{"compound": "B2 NiMn", "space_group": "Pm-3m, No. 221", "method": "rSCAN", "density of states within about 0.2 eV of the Fermi level [states/eV per atom]": 0.494, "mean Fermi velocity [10⁵ m/s]": 5.197, "spin polarisation near the Fermi level [%]": -40.56, "largest spin moment on one atom [μB]": 3.879}
{"compound": "intermetallic CrCoNi2", "space_group": "P4/mmm, No. 123", "system": "using the CrCoPt2 cell parameters", "method": "HSE", "density of states within about 0.2 eV of the Fermi level [states/eV per atom]": 0.443, "spin polarisation near the Fermi level [%]": -26.56, "largest spin moment on one atom [μB]": 3.650}
{"compound": "strontium copper germanide (Sr2CuGe)", "space_group": "R3m, No. 160", "method": "LAK", "density of states within about 0.2 eV of the Fermi level [states/eV per atom]": 0.611, "mean Fermi velocity [10⁵ m/s]": 3.662}
{"compound": "intermetallic Ba2AuCu", "space_group": "R3m, No. 160", "system": "uniaxial [1-100] strain of +2.4%", "method": "DFT-LDA", "density of states within about 0.2 eV of the Fermi level [states/eV per atom]": 0.680, "mean Fermi velocity [10⁵ m/s]": 3.500}